First-principles data

## AuCuSn2 in P-3m1, neutral gold vacancy (V_Au) (next to 2 Au and 6 Sn), 36-atom simulation cell
HSE03 results
density of states within about 0.4 eV of the Fermi level: 0.311 states/eV per atom